DFT results

compound	method	remark	work function Φ [eV]
Ni_ML/Cu(100) (pseudomorphic)	RPBE	the added element's arrangement is assumed	4.7